| Compound | Symmetry | System | Theory | Remark | Result |
|---|---|---|---|---|---|
| amorphous In-Ga oxide (In:Ga = 1:2) | - | O atom (bonded to 1 In and 2 Ga; 2.72 Å from the defect) at an O vacancy holding one H (charge -1; as H on metal; the missing O was bonded to 4 In; nearest metals In at 2.0 Å, In at 2.1 Å, In at 2.2 Å, In at 2.8 Å and Ga at 3.3 Å) | HSE06 on r2SCAN geometries | such values missed their lab check; a learned potential made the glass; metals trap two of the electrons, and in HSE06 such forms are almost never as stable as charge +1; the sign means little, as η is near 1 | C_Q(¹⁷O) -4.56 MHz |
| amorphous Ta2O5 with 4.7 OH per nm² | - | reaction [C6H6N]* + Ru(tmm)(CO)3 → [C6H6N]Ru(tmm)(CO)2* + CO (Ru(tmm)(CO)3 = tricarbonyl(trimethylenemethane)ruthenium) at a full inhibitor layer of aniline (bound by aniline + OH* → C6H6N* + H2O; 3.9 per nm²), less one molecule per cell,, 1.27 nm² cell, gas at 10 Pa | transition-state theory on HSE06-D3(BJ)//r2SCAN+rVV10 | not checked against measurements; from a constrained structure, not a true saddle; one patch of a glass that a learned potential made; the slab has a lower form; with estimated vibrations | log10 of the forward rate constant from the adsorbed state (s⁻¹) at 250 °C -10.8 |
| polar orthorhombic (Pca21) ZrO2 with Gd on 3.12% of the cation sites, Sc on 3.12% of the cation sites and compensating vacancies on 1.56% of the O sites | - | stress-free, one quasi-random Zr30GdScO63 cell, single domain, axis 1 the long one and 3 along the polarization as counted from fluorite | DFT-r2SCAN | not checked against measurements | piezoelectric modulus e33 -1.30 C/m²; piezoelectric modulus e31 -1.61 C/m²; piezoelectric modulus e32 -1.65 C/m²; piezoelectric modulus e15 -0.25 C/m²; piezoelectric modulus e24 0.74 C/m² |
| a 3-layer stack of WSe2 in AbA CaC AbA stacking | - | sites lettered from the bottom, anions in capitals, in an applied vertical field D/ε0, positive upward, atoms held fixed | DFT (LDA) | not checked against measurements | out-of-plane electronic polarizability per unit area divided by ε_0 (slope of potential step vs. field) 16.86 Å |
| H-containing amorphous SiOCN (11 at.% H, simulated as Si40O40N18C10H14) | - | reaction Si-C + HF → Si-F + H-C of one molecule with one Si-C bond, at one 1.84 Å bond picked for a low transition state, with the attacked Si bonded to 2 O, 1 N and 1 C, and the leaving C to 4 Si at angles of 96°, 103° and 119° to the bond | PBE0-D3(BJ) on r2SCAN+rVV10 geometries | the glass is a bond-switching model | calculated gamma-point energy gap of the simulation cell before exposure to the molecule 6.46 eV; calculated zone-center band gap of the supercell with the intact molecule next to the reaction site 6.48 eV; calculated Eg (supercell, Γ, product state) 6.38 eV |
| Co + La system (two neutral atoms in free space) | - | lowest electronic state found, spin-unrestricted | scalar-relativistic r2SCAN | - | net number of unpaired spins at a separation of 0.8 Å 0.00; net number of unpaired spins at a separation of 0.9 Å 0.00; net number of unpaired spins at a separation of 1 Å 0.00; net number of unpaired spins at a separation of 1.1 Å 0.00; net number of unpaired spins at a separation of 1.2 Å 0.00; net number of unpaired spins at a separation of 1.3 Å 0.00 |
| HfO2:Ce in the polar orthorhombic phase at 6.25% cation substitution, the dopants filling adjacent (010) cation planes in turn | - | stress-free, Hf30Ce2O64 cell, uniform polarization reversal with the polar and spacer layers swapping roles | DFT-r2SCAN | the same calculation in r2SCAN+rVV10 missed its lab check; another path to the same state is lower; real films switch at far lower fields | ideal coercive field from the steepest point of the switching energy profile, forward 15.6 MV/cm; intrinsic coercive field for backward switching, from the steepest slope of the energy path 15.6 MV/cm |
| Hf-substituted wurtzite Al0.67Sc0.33N (cation-site fraction 12.5%) with compensating cation vacancies (cation-site fraction 4.17%) | - | stress-free, one quasi-random Al24Sc16Hf6N48 cell, single domain | DFT-r2SCAN | the same calculation in r2SCAN+rVV10 missed its lab check | d31 -13.9 pm/V; d15 -1.0 pm/V |
| a-Si3N4 with an areal density of 4.3 per nm² for NH2 and 4.3 per nm² for NH | - | reaction [C6H5S]* + HfCl4 → Cl* + [C6H5S]HfCl3 at a full inhibitor layer of benzenethiol (bound by PhSH + NH2* → C6H5S* + NH3; 3.4 per nm²), less one molecule per cell,, 1.16 nm² cell | optB88-vdW//r2SCAN+rVV10 | not checked against measurements; its edge-sharing tetrahedra may be unusually reactive; one patch of a glass that a learned potential made; the slab has a lower form | energy of the adsorbed products relative to the separated reactants -0.91 eV; overall reaction energy, separated reactants to separated products 0.73 eV |
| formation of BBr2SiBrCl2 from BBr3 and SiCl2 via gas-phase insertion | - | - | PBE0-D3(BJ)//ωB97X-D3(BJ) | - | 298 K reaction enthalpy -167.6 kJ/mol |
| gas-phase reaction Hf(OiPr)4 → Hf(OH)(OiPr)3 + propene | - | - | ωB97M(2)//PBE0-D3(BJ) | not checked against measurements | enthalpy of activation, ΔH‡, at T = 298 K for one step 266.7 kJ/mol |
| Si(100)-(2×1), with one H on each dimer atom | - | reaction SiHCl3 → SiHCl2* + Cl* (opening one of the surface's Si-Si bonds), 1.18 nm² cell, gas at 10 Pa | transition-state theory on ωB97M-V//r2SCAN+rVV10 | r2SCAN+rVV10 missed its lab check on sticking probabilities; a lower path may exist; with estimated vibrations | log10 of net reaction events per site per second at 150 °C, disregarding competing reactions -26.3; log10 of net reaction events per site per second at 250 °C, disregarding competing reactions -21.2; log10 of net reaction events per site per second at 350 °C, disregarding competing reactions -17.7; log10 of net reaction events per site per second at 450 °C, disregarding competing reactions -15.1 |
| gaseous CoCl2Br⁻ | - | anion of: bromodichlorocobalt | ωB97M-V//ωB97X-D3(BJ) | - | ground state multiplicity M 4 |
| cubic O3Sc2 | Ia-3 | P on the O site, with the pure elements as reservoirs | DFT-HSE06 | an unsure finite-size correction; not checked against measurements | E_form at the VBM (q = +5) -6.41 eV |
| α-cristobalite SiO2(101) with single silanols (one OH per surface Si) at 4.9 per nm² | - | reaction O-Hf(NEtMe)2(OH)* + H2O → O-Hf(NEtMe)(OH)2* + HNEtMe (co-reactant's ligand exchange; following O-H* + Hf(NEtMe)4 → O-Hf(NEtMe)3* + HNEtMe and then O-Hf(NEtMe)3* + H2O → O-Hf(NEtMe)2(OH)* + HNEtMe; the grafted Hf is bonded to one O and one OH of the surface), 1.63 nm² cell | rev-vdW-DF2//r2SCAN+rVV10 | not checked against measurements | ΔE_ads before reaction (negative if bound) -0.80 eV; reaction energy ΔE, separated reactants → separated products -0.34 eV; reaction energy at the most stable site found, from separated reactants to separated products -0.57 eV; reaction energy to the adsorbed product state, referenced to the separated reactants, before desorption -0.99 eV; desorption energy of the gaseous product 0.66 eV |
| the gas-phase ligand exchange SiHCl3 + Al(C2H5)3 → SiHCl2CH2CH3 + Al(C2H5)2Cl | - | - | ωB97X-D3(BJ) | - | length of the first reactant's silicon–chlorine bond undergoing reaction 2.03 Å; Mayer bond order (MBO) of the reactive Si–Cl bond in the first reactant 1.22; net charge on the Si atom in reactant 1 by Hirshfeld partitioning 0.35 e; length of the aluminum–carbon bond that reacts in the second reactant 1.96 Å; Mayer bond order (MBO) of the reactive Al–C bond in the second reactant 1.03; Hirshfeld charge at the Al center of the second reactant 0.57 e |